Computed values

Calculations on the (110) surface of Rb2NaRhF6 [Fm-3m] (9.0 Å film) with HISS yield a calculated minimum vertical band gap of 5.271 eV.
With sX-LDA, we obtain for the (11-20) facet of In₂Al₂P₃As [P3m1] (8.1 Å thick film) a calculated minimum vertical band gap of 2.192 eV.
With HSE06+D3, we obtain for a sheet of In2Te5 [C2/m] (4 layers) a calculated minimum vertical band gap of 1.771 eV.
With HISS+SOC, we obtain for an ultrathin sheet of Li₂PdI₆ [P-31m] (1 monolayer) a calculated minimum vertical band gap of 1.385 eV.